{"formula": "Fe7Al2", "sg": "P-3m1, No. 164", "xc": "DFT (r2SCAN)", "lattice constant a [Å]": 4.096, "lattice constant c [Å]": 7.456, "density [g/cm³]": 6.819, "mean distance to the nearest neighbour [Å]": 2.442, "shortest distance from Fe to its first shell of neighbours [Å]": 2.389, "longest distance from Fe to its first shell of neighbours [Å]": 2.916}
{"formula": "SrC2 (strontium carbide)", "sg": "C2/m, No. 12", "case": "lattice fixed to that of CaC2", "xc": "DFT (r2SCAN)", "theoretical band gap [eV]": 2.23}
{"formula": "HfNb2CN2", "sg": "I4mm, No. 107", "xc": "MACE-MPA-0 (machine-learned potential)", "elastic constant C44 [GPa]": 92.47, "Poisson's ratio (Hill average)": 0.306, "longitudinal speed of sound in a polycrystal [km/s]": 6.943, "transverse speed of sound in a polycrystal [km/s]": 3.673, "elastic Debye temperature [K]": 543.6}
{"formula": "Zr2AgAl3", "sg": "R-3m, No. 166", "xc": "DFT (PBEsol)", "remark": "doubtful: two programs disagree under PBEsol", "electron-phonon coupling constant λ": 0.250}
{"formula": "Ti4AsPS4", "sg": "P2/m", "xc": "r²SCAN+rVV10", "remark": "doubtful: it includes the strain energy of another functional's geometry", "energy of mixing from Ti2PS2 and Ti2AsS2 in the R-3m structure [meV/atom]": 2.496}
{"formula": "In5N2As2Sb", "sg": "R3m, No. 160", "xc": "PET-OMAD-S (machine-learned potential)", "shear modulus (Hill average) [GPa]": 21.31, "Young's modulus (Hill average) [GPa]": 57.53, "elastic constant C11 [GPa]": 90.72, "elastic constant C12 [GPa]": 48.32, "elastic constant C13 [GPa]": 43.82, "elastic constant C33 [GPa]": 126.9}
{"formula": "hcp ruthenium", "sg": "P63/mmc, No. 194", "case": "under uniaxial strain of +3% in the [0001] direction, other dimensions fixed", "xc": "DFT-LDA", "density of states within about 0.2 eV of the Fermi level [states/eV per atom]": 0.811, "mean Fermi velocity [10⁵ m/s]": 6.537, "uniaxial stress, positive in tension [GPa]": 20.26}
{"formula": "NbCoRuSi2", "sg": "I-4m2, No. 119", "xc": "hybrid DFT (HSE06)", "volume [Å³/atom]": 13.6}